Calculated properties

Compound  System  Method  Remark  HOMO energy relative to the vacuum level on the atom's side [eV]  LUMO energy relative to the vacuum level on the atom's side [eV]
Hf adatom on freestanding h-BN (monolayer) with a Stone-Wales bond-rotation defect  landing site when arriving from above, periodic 72-atom sheet  HSE06+rVV10 on r2SCAN+rVV10 geometries  the atom heals the defect  -4.08  -2.66
Re adatom on free-standing 1T-phase PtSe2 monolayer with a single Pt monovacancy  landing site when arriving from above, periodic 47-atom sheet  HSE06+rVV10 on r2SCAN+rVV10 geometries  -  -5.12  -4.39
single Cd atom on suspended single-layer 1H-MoSe2 with one V_Se in the top face  landing site when arriving from above, periodic 80-atom sheet  r2SCAN+rVV10  -  -4.99  -4.17
one Pb atom on free-standing single-layer h-BN from which one hexagonal ring of six atoms is removed  adatom binding site, substrate supercell of 66 atoms  r2SCAN+rVV10  -  -5.02  -3.33
single Sc atom on freestanding 1T-HfSe2 monolayer with one Se vacancy in the top Se layer  landing site when arriving from above, periodic 47-atom sheet  HSE06+rVV10 on r2SCAN+rVV10 geometries  the spin state depends on the k-mesh  -4.55  -4.26
single Nb atom on free-standing monolayer 1H-WSe2 with a V_WSe6 vacancy complex (one W and its six Se neighbours missing)  adatom binding site, substrate supercell of 74 atoms  HSE06+rVV10 on r2SCAN+rVV10 geometries  -  -5.43  -5.14
Zr/InSe monolayer with one upper-face Se monovacancy (one Zr atom, no substrate)  landing site when arriving from above, periodic 63-atom sheet  HSE06+rVV10 on r2SCAN+rVV10 geometries  -  -5.40  -3.87
single Pb atom on freestanding 1T-PtS2 monolayer with one S vacancy in the top S layer  landing site when arriving from above, periodic 47-atom sheet  r2SCAN+rVV10  -  -5.68  -5.04
one Hf atom on free-standing monolayer GaSe with one Se vacancy in the upper face  where it lands from above, in a periodic sheet of 63 atoms  r2SCAN+rVV10  -  -5.13  -3.87
Sc adatom on free-standing 1T-phase PtSe2 monolayer with a single Pt monovacancy  landing site when arriving from above, periodic 47-atom sheet  HSE06+rVV10 on r2SCAN+rVV10 geometries  -  -5.93  -5.62
Ga adatom on a free-standing 1H-MoTe2 monolayer with a V_Te2 column vacancy (top and bottom Te of the same column missing)  adatom binding site, substrate supercell of 61 atoms  HSE06+rVV10 on r2SCAN+rVV10 geometries  -  -5.10  -4.10
one Nb atom on free-standing monolayer 1T-ZrS2 with two S vacancies, one in each face and as close as they can be  where it lands, in a periodic sheet of 46 atoms  r2SCAN+rVV10  -  -5.22  -5.08